Relaxed structures from a DFT study of interstitial Cu at the Te core of the Frank partial of interstitial type in CdTe (F-43m)

They can include metastable forms and reference structures, such as a clean host or a free molecule. Learned potentials proposed many of the starting structures, and made any amorphous part.

The defect in the dipole's cell (Cd312CuTe312, charge +1), relaxed in r2SCAN:
625
Lattice="24.1519 -24.6526 0.0031 23.9229 24.6526 -0.1369 0 0 18.5481" pbc="T T T"
Cd 41.634 2.279 -0.09
Te 33.546 3.311 -0.069
Cd 28.045 4.222 -0.052
Cd 35.851 5.055 -0.071
Te 19.864 7.126 -0.053
Te 28.043 7.079 -0.084
Cd 22.592 8.002 -0.069
Te 22.665 10.851 -0.092
Cd 17.392 12.171 -0.069
Cd 25.45 -22.232 0.007
Cd 27.907 -18.44 -0.022
Te 27.918 -15.624 -0.021
Cd 30.611 -14.79 -0.013
Te 14.668 -12.501 -0.003
Te 30.626 -11.973 -0.026
Te 22.628 -11.831 -0.027
Cd 33.39 -11.359 -0.045
Cd 17.227 -11.218 -0.015
Cd 25.3 -10.865 -0.027
Te 33.352 -8.51 -0.034
Te 17.318 -8.362 -0.012
Cd 12.025 -8.148 0.002
Te 25.337 -8.025 -0.03
Cd 36.129 -7.96 -0.015
Cd 19.918 -7.17 -0.024
Cd 28.044 -7.13 -0.03
Te 12.2 -5.308 0.004
Te 36.078 -5.083 0.025
Te 19.943 -4.306 -0.023
Te 28.102 -4.279 -0.026
Cd 30.844 -3.444 -0.022
Cd 22.628 -3.323 -0.026
Te 30.86 -0.557 0.008
Te 22.614 -0.464 -0.034
Cd 16.997 0.325 0.009
Cd 33.586 0.344 -0.014
Cd 25.341 0.444 -0.023
Te 3.939 1.43 0.025
Te 17.01 3.324 0.036
Te 25.321 3.298 -0.047
Cd 19.742 4.249 -0.023
Te 9.017 5.213 -0.031
Te 11.845 8.451 0.03
Cd 14.668 8.752 -0.013
Te 14.614 11.615 -0.035
Cd 11.777 5.687 0.415
Cd 37.72 1.988 1.064
Cd 40.485 -1.376 2.016
Te 43.105 -2.351 2.116
Cd 45.497 2.388 2.146
Cd 39.944 5.779 2.149
Te 40.227 -5.818 2.184
Cd 42.976 -5.156 2.169
Cd 7.717 -1.178 2.156
Cd 13.362 -0.895 2.185
Te 40.32 1.407 2.213
Te 8.158 1.586 2.167
Cd 5.429 2.401 2.224
Cd 32.142 4.273 2.245
Te 37.388 4.52 2.228
Te 32.103 7.178 2.207
Cd 26.671 8.008 2.234
Cd 34.556 8.685 2.153
Te 26.72 10.858 2.211
Te 18.633 11.061 2.247
Te 34.682 11.537 2.172
Cd 21.363 11.856 2.227
Cd 29.387 11.878 2.194
Te 21.397 14.691 2.201
Te 29.435 14.735 2.178
Cd 24.088 15.593 2.19
Cd 32.015 15.945 2.173
Cd 16.076 16.021 2.219
Te 24.09 18.425 2.168
Cd 26.74 19.403 2.176
Cd 24.136 23.214 2.156
Te 24.21 -23.268 2.3
Te 29.184 -19.453 2.289
Te 21.38 -19.448 2.299
Cd 24.003 -18.429 2.299
Te 15.994 -16.054 2.304
Te 31.917 -15.779 2.299
Te 23.953 -15.604 2.296
Cd 18.59 -14.89 2.293
Cd 26.612 -14.65 2.298
Te 34.678 -12.356 2.302
Te 18.636 -12.053 2.291
Te 26.629 -11.821 2.294
Cd 13.274 -11.731 2.32
Cd 29.332 -10.956 2.292
Cd 21.256 -10.933 2.29
Te 37.419 -9.062 2.299
Te 13.41 -8.88 2.34
Te 21.302 -8.084 2.287
Te 29.361 -8.12 2.291
Cd 15.923 -7.493 2.292
Cd 32.111 -7.377 2.283
Cd 23.977 -7.095 2.288
Te 8.167 -5.867 2.292
Cd 10.723 -4.617 2.271
Te 15.968 -4.622 2.28
Te 32.139 -4.509 2.298
Te 24.023 -4.245 2.283
Cd 18.557 -3.4 2.301
Cd 26.735 -3.333 2.291
Te 2.863 -2.411 2.323
Te 10.641 -1.74 2.327
Te 34.892 -0.891 2.348
Te 18.512 -0.513 2.291
Te 26.754 -0.478 2.289
Cd 29.483 0.422 2.322
Cd 21.223 0.463 2.282
Te 21.19 3.323 2.274
Te 29.445 3.288 2.268
Te 12.844 3.967 2.337
Cd 23.929 4.22 2.271
Cd 15.599 4.577 2.258
Cd 7.678 6.066 2.294
Te 23.963 7.071 2.25
Te 15.83 7.485 2.283
Cd 18.587 8.206 2.261
Cd 10.522 9.483 2.323
Cd 13.334 12.729 2.285
Cd 34.921 -3.83 2.361
Cd 37.066 0.02 4.004
Te 39.042 -2.055 4.345
Cd 44.376 -1.422 4.442
Cd 11.85 5.557 4.398
Cd 38.904 -4.841 4.502
Te 44.263 1.386 4.458
Te 4.042 1.452 4.519
Te 17.035 3.38 4.541
Te 41.371 5.083 4.476
Te 35.954 7.918 4.472
Cd 30.725 8.101 4.526
Cd 38.477 9.286 4.488
Te 22.675 10.862 4.546
Te 30.759 10.977 4.512
Cd 25.371 11.795 4.53
Cd 33.29 12.32 4.493
Te 25.416 14.638 4.508
Te 17.363 14.986 4.539
Cd 28.079 15.633 4.499
Cd 20.107 15.695 4.519
Te 20.112 18.512 4.488
Te 28.099 18.477 4.481
Cd 22.792 19.403 4.487
Te 22.852 22.23 4.46
Cd 25.526 -22.249 4.565
Te 25.295 -19.425 4.609
Cd 20.059 -18.518 4.615
Cd 27.931 -18.463 4.622
Te 19.987 -15.704 4.614
Te 27.918 -15.643 4.611
Cd 30.604 -14.794 4.604
Cd 22.62 -14.66 4.612
Te 14.68 -12.519 4.625
Te 30.621 -11.975 4.613
Te 22.623 -11.826 4.612
Cd 33.375 -11.321 4.62
Cd 17.236 -11.231 4.605
Cd 25.295 -10.86 4.611
Te 9.496 -9.483 4.626
Te 33.35 -8.482 4.613
Te 17.33 -8.377 4.588
Cd 12.004 -8.09 4.648
Te 25.336 -8.02 4.61
Cd 36.132 -7.954 4.623
Cd 19.93 -7.187 4.607
Cd 28.043 -7.125 4.611
Cd 6.777 -5.063 4.607
Te 19.972 -4.322 4.596
Te 28.1 -4.275 4.614
Cd 14.614 -3.84 4.64
Cd 30.844 -3.446 4.618
Cd 22.652 -3.323 4.602
Cd 4.091 -1.355 4.642
Te 30.858 -0.557 4.649
Te 22.647 -0.465 4.585
Cd 33.583 0.344 4.628
Cd 25.369 0.449 4.606
Cd 17.163 0.463 4.601
Cd 41.612 2.282 4.558
Te 25.333 3.302 4.589
Te 33.544 3.312 4.569
Cd 28.055 4.226 4.586
Cd 19.792 4.27 4.58
Cd 35.848 5.057 4.567
Te 9.038 5.168 4.608
Te 19.872 7.141 4.583
Te 28.048 7.083 4.552
Cd 22.603 8.014 4.57
Te 11.831 8.364 4.597
Cd 14.643 8.735 4.573
Te 14.6 11.596 4.604
Cd 17.379 12.158 4.561
Te 12.089 -5.223 4.682
Te 36.079 -5.078 4.665
Te 6.845 -2.216 4.665
Te 14.571 -0.914 4.67
Cd 8.928 2.409 4.774
Cd 9.888 -1.711 4.932
Cd 37.709 1.991 5.677
Cd 40.479 -1.377 6.662
Te 40.222 -5.821 6.821
Cd 42.971 -5.157 6.809
Te 43.098 -2.351 6.76
Te 11.423 2.154 6.776
Cd 45.532 2.385 6.752
Cd 39.938 5.782 6.789
Te 32.102 7.177 6.846
Cd 34.556 8.681 6.796
Te 26.72 10.861 6.849
Te 34.679 11.532 6.813
Cd 29.388 11.878 6.831
Te 21.394 14.682 6.837
Te 29.434 14.733 6.819
Cd 24.086 15.586 6.826
Cd 32.012 15.943 6.804
Te 24.099 18.419 6.8
Cd 26.751 19.398 6.794
Cd 24.127 23.229 6.765
Te 24.251 -23.252 6.875
Te 21.377 -19.451 6.928
Cd 23.997 -18.433 6.919
Te 15.989 -16.051 6.947
Te 31.907 -15.769 6.929
Te 23.954 -15.606 6.927
Cd 18.585 -14.886 6.93
Cd 26.613 -14.65 6.924
Te 34.68 -12.395 6.922
Te 18.629 -12.048 6.929
Cd 13.277 -11.751 6.938
Te 26.626 -11.821 6.929
Cd 29.328 -10.956 6.929
Cd 21.251 -10.933 6.932
Te 37.415 -9.071 6.936
Te 13.415 -8.902 6.944
Te 21.299 -8.082 6.93
Te 29.361 -8.119 6.931
Cd 15.956 -7.581 6.92
Cd 32.111 -7.371 6.939
Cd 23.974 -7.092 6.928
Te 8.152 -5.879 6.936
Te 16.055 -4.712 6.897
Te 32.141 -4.505 6.941
Te 24.02 -4.24 6.927
Cd 18.609 -3.402 6.914
Cd 26.734 -3.33 6.932
Te 2.845 -2.415 6.918
Cu 7.976 -1.369 6.859
Te 18.591 -0.51 6.88
Te 26.749 -0.475 6.936
Cd 12.901 -0.302 6.901
Cd 21.291 0.473 6.907
Te 7.719 1.187 6.942
Te 40.298 1.404 6.858
Cd 5.158 2.382 6.933
Te 21.2 3.333 6.9
Te 29.444 3.288 6.909
Cd 23.94 4.227 6.905
Cd 32.142 4.272 6.885
Te 13.005 4.47 6.866
Cd 15.974 4.534 6.903
Te 37.385 4.515 6.864
Te 5.068 5.198 6.928
Cd 7.724 6.088 6.923
Te 23.969 7.076 6.888
Te 15.792 7.445 6.911
Cd 26.677 8.012 6.871
Cd 18.572 8.194 6.896
Cd 10.521 9.43 6.897
Te 18.619 11.046 6.882
Cd 21.355 11.845 6.862
Cd 13.329 12.722 6.924
Cd 16.071 16.018 6.855
Cd 34.924 -3.821 7
Te 34.905 -0.881 6.987
Cd 29.478 0.422 6.963
Cd 10.692 -4.614 7.068
Te 10.535 -1.788 7.576
Cd 37.063 0.03 8.673
Te 6.818 -2.254 9.009
Te 39.031 -2.061 8.985
Te 14.738 -1.005 8.963
Cd 38.9 -4.847 9.143
Cd 44.392 -1.421 9.076
Te 44.291 1.389 9.072
Cd 9.23 2.295 9.068
Te 41.376 5.08 9.108
Cd 11.734 5.708 9.136
Te 35.957 7.914 9.112
Cd 38.473 9.298 9.13
Cd 33.284 12.316 9.134
Te 25.408 14.631 9.147
Cd 28.069 15.628 9.138
Te 20.121 18.516 9.121
Te 28.071 18.466 9.12
Cd 22.803 19.41 9.116
Te 22.872 22.238 9.084
Cd 25.408 -22.243 9.231
Te 25.275 -19.418 9.239
Cd 20.062 -18.516 9.248
Cd 27.912 -18.454 9.229
Te 19.987 -15.702 9.248
Te 27.913 -15.635 9.242
Cd 30.6 -14.787 9.244
Cd 22.622 -14.663 9.245
Te 30.623 -11.973 9.248
Te 22.622 -11.829 9.249
Cd 25.294 -10.861 9.247
Te 17.333 -8.388 9.249
Te 25.332 -8.02 9.247
Cd 19.926 -7.179 9.249
Cd 28.039 -7.126 9.249
Cd 6.735 -5.048 9.246
Te 19.963 -4.31 9.246
Cd 14.657 -3.903 9.206
Cd 22.647 -3.318 9.246
Cd 4.151 -1.438 9.232
Te 22.63 -0.459 9.25
Cd 17.25 0.408 9.21
Te 3.878 1.382 9.214
Cd 41.638 2.281 9.175
Te 17.094 3.343 9.244
Te 25.323 3.302 9.232
Te 33.544 3.31 9.209
Cd 28.048 4.224 9.225
Cd 19.848 4.274 9.234
Te 9.019 5.083 9.223
Cd 35.851 5.05 9.208
Te 19.866 7.143 9.22
Te 28.045 7.081 9.191
Cd 22.602 8.015 9.204
Cd 30.722 8.098 9.165
Te 11.838 8.473 9.245
Cd 14.67 8.734 9.237
Te 22.668 10.862 9.184
Te 30.755 10.974 9.151
Te 14.615 11.597 9.237
Cd 25.366 11.79 9.168
Cd 17.391 12.165 9.2
Te 17.367 14.991 9.175
Cd 20.112 15.699 9.155
Te 14.666 -12.506 9.268
Cd 33.391 -11.37 9.258
Cd 17.233 -11.243 9.254
Te 9.484 -9.491 9.264
Te 33.351 -8.519 9.25
Cd 12.03 -8.194 9.287
Cd 36.126 -7.964 9.26
Te 12.18 -5.346 9.326
Te 36.074 -5.088 9.3
Te 28.099 -4.275 9.252
Cd 30.842 -3.444 9.258
Te 30.857 -0.557 9.288
Cd 33.583 0.342 9.265
Cd 25.357 0.449 9.255
Cd 37.732 1.984 10.356
Te 11.853 1.98 11.07
Cd 40.48 -1.376 11.291
Cd 42.972 -5.16 11.441
Te 43.099 -2.353 11.386
Cd 7.961 -1.336 11.392
Cd 13.486 -0.453 11.353
Te 7.805 1.464 11.412
Cd 45.482 2.388 11.409
Te 13.014 4.491 11.444
Cd 39.947 5.779 11.424
Cd 34.555 8.682 11.432
Cd 32.017 15.976 11.444
Te 24.091 18.423 11.44
Cd 26.742 19.406 11.438
Cd 24.142 23.219 11.401
Te 24.193 -23.264 11.549
Te 29.179 -19.443 11.547
Te 31.912 -15.789 11.549
Te 40.222 -5.829 11.457
Te 16.023 -4.69 11.545
Te 2.862 -2.412 11.546
Te 40.339 1.408 11.487
Cd 5.151 2.394 11.495
Te 29.441 3.288 11.547
Cd 32.14 4.272 11.523
Te 37.392 4.521 11.505
Cd 7.691 6.067 11.535
Te 23.961 7.071 11.524
Te 32.102 7.176 11.484
Cd 26.671 8.01 11.508
Cd 18.59 8.207 11.545
Te 26.721 10.86 11.486
Te 18.622 11.055 11.524
Te 34.679 11.533 11.453
Cd 21.358 11.851 11.505
Cd 29.388 11.885 11.469
Te 21.392 14.686 11.476
Te 29.443 14.742 11.454
Cd 24.083 15.591 11.464
Cd 16.066 16.01 11.494
Te 21.372 -19.447 11.567
Cd 23.995 -18.431 11.56
Te 15.994 -16.054 11.579
Te 23.949 -15.605 11.565
Cd 18.591 -14.889 11.571
Cd 26.608 -14.65 11.559
Te 34.68 -12.434 11.58
Te 18.632 -12.051 11.574
Te 26.624 -11.82 11.564
Cd 13.277 -11.75 11.6
Cd 29.327 -10.957 11.568
Cd 21.252 -10.931 11.568
Te 37.41 -9.085 11.571
Te 13.414 -8.903 11.626
Te 21.297 -8.08 11.569
Te 29.358 -8.122 11.567
Cd 15.942 -7.555 11.565
Cd 32.111 -7.385 11.566
Cd 23.973 -7.092 11.567
Te 8.174 -5.841 11.551
Cd 10.733 -4.573 11.626
Te 32.136 -4.517 11.576
Te 24.018 -4.241 11.567
Cd 34.918 -3.835 11.636
Cd 18.58 -3.404 11.567
Cd 26.731 -3.332 11.571
Te 10.809 -1.721 11.623
Te 34.89 -0.897 11.626
Te 18.521 -0.512 11.58
Te 26.746 -0.476 11.577
Cd 29.476 0.423 11.602
Cd 21.234 0.461 11.569
Te 21.185 3.324 11.573
Cd 23.929 4.221 11.554
Cd 15.954 4.569 11.565
Te 15.813 7.472 11.566
Cd 10.533 9.384 11.631
Cd 13.323 12.707 11.559
Cd 37.062 0.015 13.284
Te 39.043 -2.058 13.622
Cd 44.377 -1.42 13.706
Te 44.282 1.389 13.741
Te 35.955 7.915 13.75
Te 22.855 22.235 13.71
Cd 38.903 -4.844 13.775
Te 6.797 -2.269 13.8
Te 3.92 1.415 13.833
Cd 41.63 2.283 13.834
Te 33.545 3.309 13.844
Cd 35.851 5.054 13.845
Te 41.374 5.082 13.752
Te 28.044 7.081 13.827
Cd 22.594 8.004 13.844
Cd 30.72 8.102 13.801
Cd 38.48 9.28 13.766
Te 22.668 10.853 13.821
Te 30.757 10.979 13.786
Cd 25.364 11.786 13.804
Cd 17.356 12.139 13.842
Cd 33.283 12.335 13.768
Te 25.408 14.628 13.781
Te 17.35 14.97 13.813
Cd 28.07 15.623 13.772
Cd 20.094 15.688 13.792
Te 20.108 18.507 13.759
Te 28.077 18.463 13.754
Cd 22.788 19.406 13.755
Cd 25.433 -22.248 13.856
Te 25.278 -19.421 13.876
Cd 20.061 -18.516 13.89
Cd 27.912 -18.448 13.87
Te 19.989 -15.701 13.892
Te 27.912 -15.63 13.876
Cd 30.605 -14.801 13.865
Cd 22.623 -14.661 13.887
Te 14.683 -12.525 13.907
Te 30.627 -11.981 13.878
Te 22.621 -11.827 13.888
Cd 33.392 -11.361 13.895
Cd 17.236 -11.228 13.894
Cd 25.294 -10.863 13.885
Te 9.488 -9.469 13.9
Te 33.352 -8.514 13.884
Te 17.326 -8.375 13.892
Cd 12.003 -8.089 13.931
Te 25.332 -8.022 13.885
Cd 36.129 -7.964 13.895
Cd 19.922 -7.177 13.888
Cd 28.04 -7.128 13.887
Cd 6.759 -5.094 13.878
Te 36.078 -5.088 13.936
Te 19.958 -4.311 13.886
Te 28.097 -4.277 13.89
Cd 14.639 -3.83 13.858
Cd 30.84 -3.447 13.892
Cd 22.639 -3.32 13.885
Cd 4.115 -1.403 13.868
Te 14.531 -0.986 13.879
Te 30.854 -0.559 13.924
Te 22.618 -0.462 13.89
Cd 33.579 0.342 13.902
Cd 17.081 0.368 13.906
Cd 25.345 0.446 13.892
Cd 8.837 2.266 13.873
Te 17.008 3.339 13.915
Te 25.32 3.3 13.874
Cd 28.045 4.223 13.863
Cd 19.771 4.253 13.891
Te 8.895 5.091 13.874
Te 19.859 7.128 13.863
Te 11.816 8.214 13.899
Cd 14.608 8.702 13.898
Te 14.578 11.561 13.877
Te 12.115 -5.242 13.98
Cd 11.683 5.341 13.953
Te 11.639 1.863 14.094
Cd 11.489 -0.995 14.243
Cd 37.721 1.987 14.952
Cd 40.492 -1.379 15.933
Te 43.112 -2.351 16.033
Cd 24.097 23.235 16.027
Te 40.222 -5.824 16.093
Cd 42.971 -5.157 16.081
Te 40.311 1.403 16.13
Cd 45.53 2.386 16.052
Te 37.391 4.511 16.14
Cd 39.943 5.78 16.066
Te 32.101 7.178 16.119
Cd 26.669 8.006 16.145
Cd 34.553 8.687 16.068
Te 26.72 10.856 16.122
Te 34.677 11.537 16.083
Cd 21.356 11.848 16.138
Cd 29.386 11.88 16.105
Te 21.39 14.684 16.109
Te 29.438 14.736 16.092
Cd 24.081 15.587 16.096
Cd 16.067 16.014 16.13
Cd 32.012 15.967 16.082
Te 24.088 18.419 16.072
Cd 26.739 19.401 16.066
Te 24.25 -23.246 16.209
Te 21.378 -19.45 16.205
Te 29.178 -19.409 16.204
Cd 23.998 -18.432 16.195
Te 15.993 -16.053 16.225
Te 31.906 -15.743 16.199
Te 23.958 -15.606 16.202
Cd 18.588 -14.882 16.21
Cd 26.618 -14.652 16.202
Te 34.686 -12.45 16.199
Te 18.628 -12.044 16.216
Te 26.629 -11.822 16.201
Cd 13.276 -11.748 16.216
Cd 29.334 -10.966 16.198
Cd 21.251 -10.93 16.208
Te 37.411 -9.078 16.208
Te 13.418 -8.903 16.225
Te 21.294 -8.079 16.208
Te 29.363 -8.127 16.2
Cd 15.938 -7.533 16.212
Cd 32.112 -7.376 16.199
Cd 23.97 -7.093 16.204
Te 8.16 -5.85 16.213
Te 16.014 -4.674 16.189
Te 32.142 -4.51 16.209
Te 24.012 -4.242 16.206
Cd 18.567 -3.387 16.199
Cd 26.726 -3.333 16.208
Te 2.812 -2.413 16.158
Cd 8.051 -1.396 16.162
Te 18.497 -0.505 16.225
Te 26.743 -0.478 16.211
Cd 29.472 0.421 16.237
Cd 21.203 0.459 16.201
Te 7.638 1.4 16.217
Cd 5.03 2.437 16.195
Te 21.165 3.322 16.207
Te 29.442 3.287 16.181
Cd 23.909 4.216 16.188
Cd 32.141 4.272 16.157
Cd 7.692 6.12 16.198
Te 23.961 7.067 16.161
Te 15.809 7.47 16.207
Cd 18.579 8.204 16.183
Cd 10.545 9.356 16.195
Te 18.621 11.054 16.159
Cd 13.323 12.716 16.199
Cd 10.673 -4.482 16.309
Cd 34.924 -3.826 16.27
Te 34.904 -0.886 16.256
Cd 15.873 4.542 16.281
Te 12.945 4.607 16.494
Te 10.742 -1.699 16.77
Te 11.989 2.044 17.035
Cd 37.068 0.025 17.933
Te 14.451 -0.875 18.247
Cd 9.326 2.465 18.169
Te 39.04 -2.059 18.255
Cd 38.903 -4.845 18.414
Te 6.63 -2.317 18.442
Cd 44.402 -1.423 18.355
Te 44.287 1.387 18.366
Te 41.38 5.079 18.386
Te 35.957 7.918 18.382
Cd 30.72 8.099 18.437
Cd 38.474 9.303 18.404
Te 30.756 10.976 18.423
Cd 25.36 11.779 18.44
Cd 33.284 12.326 18.404
Te 25.397 14.621 18.417
Te 17.37 14.998 18.449
Cd 28.057 15.608 18.407
Cd 20.115 15.703 18.429
Te 28.039 18.446 18.396
Te 20.121 18.52 18.396
Cd 22.802 19.413 18.391
Te 22.884 22.241 18.37
Te 25.274 -19.411 18.522
Cd 20.068 -18.519 18.527
Te 19.993 -15.705 18.524
Cd 22.627 -14.665 18.521
Te 9.489 -9.48 18.535
Cd 6.723 -5.14 18.533
Cd 14.639 -3.709 18.471
Cd 3.978 -1.386 18.494
